Computed values

Task: estimate the r2SCAN meta-GGA result for Pd6TiSc [No. 225].
Answer: bulk modulus 179 GPa

Q: What does anisotropic Eliashberg theory in r²SCAN give for LaBa4O5 [No. 79]?
A: The superconducting temperature by anisotropic Eliashberg theory in r2SCAN, with any correction for spin-orbit coupling is 0.0 K.